Formula & System & Method & Remark & ¹⁷O quadrupolar coupling constant C_Q [MHz] & Electric field gradient asymmetry parameter \\
\hline
amorphous phase of InGaZnO4 (270 K/ps quench) & O atom (bonded to 2 In, 1 Ga and 1 Zn at 1.84 to 2.20 Å), defect-free, quenched sample 7 & r²SCAN & such values missed their lab check; a learned potential made the glass & 2.98 & 0.55 \\